Computed values

HfZr$_3$Se$_4$H$_8$ in R3m, No. 160 by r2SCAN0 (remark: doubtful: it includes the strain energy of another functional's geometry) -> mixing energy relative to HfSeH$_2$ and ZrSeH$_2$ in the R3m structure -0.353 meV/atom
Hf$_3$ZrSe$_4$H$_8$ in R3m, No. 160 by RPA@r2SCAN -> mixing energy relative to HfSeH$_2$ and ZrSeH$_2$ in the R3m structure -0.354 meV/atom